First-principles data

Crystal; Symmetry; Functional; Result
CuAu5; P2/m; PBEsol; volume 16.1 Å³ per atom
SrPdSn₃; I4mm, no. 107; HISS; density of states within about 0.4 eV of the Fermi level 0.261 states/eV per atom